Computed values

a-InGaZnO (In:Ga:Zn = 3:1:2), O atom (bonded to 2 In and 1 Ga; to 2 In, 1 Ga and 1 Zn without the defect; 2.55 Å from the defect) at an O vacancy (charge +2; the missing O was bonded to 2 In, 1 Ga and 1 Zn; nearest metals In at 2.1 Å, In at 2.3 Å, Ga at 2.4 Å, Zn at 2.9 Å and Ga at 3.3 Å) | HSE06 on r2SCAN geometries (remark: such values missed their lab check; a learned potential made the glass; includes a lasting rearrangement of the glass) | ¹⁷O QCC (C_Q): -3.03 MHz
amorphous InGaZnO4 of low density (4.75 g/cm³), O atom (neighbours Ga at 1.88 Å (which has 4 O), In at 2.03 Å (5 O), In at 2.11 Å (3 O); 3.15 Å from the defect) at an O vacancy (charge 0; the missing O was bonded to 1 In and 2 Ga; nearest metals In at 1.6 Å, Ga at 1.6 Å, Ga at 2.5 Å, Ga at 3.3 Å and Ga at 3.6 Å) | r²SCAN (remark: such values missed their lab check; a learned potential made the glass; includes a lasting rearrangement of the glass) | ¹⁷O QCC (C_Q): 4.90 MHz | ηQ: 0.41
a-InGaZnO (In:Ga:Zn = 2:1:1), O atom (bonded to 3 In at 2.03 to 2.12 Å), melt-quench model no. 6, without defects | r2SCAN with semicore states (remark: such values missed their lab check; a learned potential made the glass) | ¹⁷O QCC (C_Q): 4.13 MHz
amorphous indium gallium oxide with an atomic In:Ga ratio of 1:1, O atom (bonded to 2 In and 2 Ga at 1.90 to 2.15 Å), melt-quench model no. 2, without defects | r2SCAN with semicore states (remark: such values missed their lab check; a learned potential made the glass) | ¹⁷O QCC (C_Q): 1.71 MHz
amorphous In-Ga-Zn oxide (In:Ga:Zn = 1:3:6), O atom (bonded to 1 In and 3 Zn; 3.42 Å from the defect) at an O vacancy (charge 0; the missing O was bonded to 1 In, 1 Ga and 2 Zn; nearest metals Ga at 1.7 Å, Zn at 1.7 Å, Zn at 1.9 Å, In at 2.8 Å and Ga at 3.5 Å) | LAK on r2SCAN geometries (remark: such values missed their lab check; a learned potential made the glass) | ¹⁷O QCC (C_Q): 3.42 MHz
amorphous gallium zinc oxide with an atomic Ga:Zn ratio of 1:2, O atom (bonded to 1 Ga and 2 Zn; 3.07 Å from the defect) at interstitial H (charge +1; as a hydroxyl; nearest metals Ga at 2.4 Å, Zn at 2.5 Å, Zn at 2.6 Å, Ga at 2.8 Å and Zn at 3.1 Å) | HSE06 on r2SCAN geometries (remark: such values missed their lab check; a learned potential made the glass) | ¹⁷O QCC (C_Q): 5.28 MHz
a-InGaZnO (In:Ga:Zn = 5:1:3), O atom (neighbours Ga at 1.86 Å (which has 4 O), In at 2.10 Å (5 O), In at 2.27 Å (6 O); 2.73 Å from the defect) at an O vacancy (charge +2; the missing O was bonded to 1 In, 1 Ga and 2 Zn; nearest metals Zn at 2.0 Å, Zn at 2.3 Å, In at 2.6 Å, Ga at 2.9 Å and Ga at 3.2 Å) | LAK on r2SCAN geometries (remark: such values missed their lab check; a learned potential made the glass; includes a lasting rearrangement of the glass) | ¹⁷O QCC (C_Q): -5.42 MHz | ηQ: 0.79
amorphous In-Ga-Zn oxide (In:Ga:Zn = 3:1:1), O atom (bonded to 2 In and 1 Ga at 1.81 to 2.23 Å), defect-free, quenched sample 3 | r2SCAN with semicore states (remark: such values missed their lab check; a learned potential made the glass) | ¹⁷O QCC (C_Q): 4.93 MHz
amorphous gallium zinc oxide with an atomic Ga:Zn ratio of 1:5, O atom (bonded to 4 Zn; 3.02 Å from the defect) at interstitial H (charge -1; as a hydroxyl; nearest metals Zn at 2.4 Å, Zn at 2.4 Å, Zn at 2.6 Å, Zn at 2.6 Å and Zn at 2.7 Å) | LAK on r2SCAN geometries (remark: such values missed their lab check; a learned potential made the glass; metals trap two of the electrons, and in HSE06 such forms are almost never as stable as charge +1; includes a lasting rearrangement of the glass; the sign means little, as η is near 1) | ¹⁷O QCC (C_Q): -1.00 MHz
amorphous gallium zinc oxide with an atomic Ga:Zn ratio of 5:1, O atom (bonded to 3 Ga at 1.88 to 1.97 Å), melt-quench model no. 1, without defects | r²SCAN (remark: such values missed their lab check; a learned potential made the glass) | ¹⁷O QCC (C_Q): 4.90 MHz | ηQ: 0.41
a-InGaZnO (In:Ga:Zn = 1:1:2), O atom (bonded to 1 In and 3 Zn; 2.58 Å from the defect) at an O vacancy holding one H (charge -1; as H on metal; the missing O was bonded to 2 In and 2 Zn; nearest metals Zn at 1.6 Å, In at 1.9 Å, Zn at 2.3 Å, In at 2.8 Å and Zn at 3.5 Å) | LAK on r2SCAN geometries (remark: such values missed their lab check; a learned potential made the glass; metals trap two of the electrons, and in HSE06 such forms are almost never as stable as charge +1; the sign means little, as η is near 1) | ¹⁷O QCC (C_Q): -1.72 MHz
amorphous In-Ga-Zn oxide (In:Ga:Zn = 1:4:1), O atom (bonded to 1 In and 2 Ga; 3.85 Å from the defect) at an O vacancy holding one H (charge -1; as H on metal; the missing O was bonded to 1 In and 2 Ga; nearest metals Ga at 1.5 Å, In at 1.6 Å, Ga at 2.3 Å, Ga at 3.3 Å and Zn at 3.6 Å) | HSE06 on r2SCAN geometries (remark: such values missed their lab check; a learned potential made the glass; metals trap two of the electrons, and in HSE06 such forms are almost never as stable as charge +1) | ¹⁷O QCC (C_Q): 7.18 MHz